DFT results

r2SCAN predicts that hexagonal MoP(11$\bar{2}$0) (film 8.0 angstroms in thickness) has a specific surface energy of 2.6 J/m^2.